First-principles data

1. NbSi (P213, no. 198): r2SCAN density of states within about 0.2 eV of the Fermi level 0.450 states/eV per atom, energy relative to the Cmcm structure 135.7 meV/atom
2. Hf3TiC4 (Pmmm, no. 47): r2SCAN density of states within about 0.2 eV of the Fermi level 0.114 states/eV per atom, shear modulus (Hill average) 192.0 GPa, Young's modulus (Hill average) 459.4 GPa, Poisson's ratio (Hill average) 0.196, longitudinal speed of sound in a polycrystal 6.800 km/s, transverse speed of sound in a polycrystal 4.180 km/s
3. ZrNi2Ag3 (P6/mmm, no. 191): HSE03 density of states within about 0.2 eV of the Fermi level 0.509 states/eV per atom
4. Hf2TaSe3Te3 (P3m1, no. 156), -1.5% biaxial strain in the (0001) plane: r2SCAN density of states within about 0.2 eV of the Fermi level 0.386 states/eV per atom